Computed values

Compound & Space group & System & Functional & Density of states within about 0.2 eV of the Fermi level [states/eV per atom] \\
\hline
Nb2Mo3 & C2/m & (100) surface, 12.9 Å film & r2SCAN meta-GGA & 0.651 \\
Ba$_{2}$As(100) surface & I4/mmm & film thickness 12.3 Å & v2-sregTM & 0.803 \\
Zn$_{3}$Zr$_{2}$Hf(110) surface & P4/mmm & film thickness 7.0 Å & r2SCAN meta-GGA & 0.988 \\
Zn$_{3}$Cu$_{2}$Ni & P4/mmm & - & r2SCAN meta-GGA & 0.340 \\